First-principles data

Ta3B2 (space group P4/mbm) by LDA => density of states N(E) averaged over approximately E<sub>F</sub> ± 0.4 eV 0.289 states/eV per atom
Hf<sub>2</sub>S<sub>3</sub>Te (space group No. 156), neutral V<sub>Te</sub> center, 24-atom supercell by PBE => density of states N(E) averaged over approximately E<sub>F</sub> ± 0.4 eV 0.333 states/eV per atom
Li<sub>3</sub>Pb (space group No. 225), neutral Li<sub>Pb</sub> center, 32-atom supercell by PBE => density of states N(E) averaged over approximately E<sub>F</sub> ± 0.4 eV 0.311 states/eV per atom
ZrN (space group No. 139) by r²SCAN => density of states N(E) averaged over approximately E<sub>F</sub> ± 0.4 eV 0.323 states/eV per atom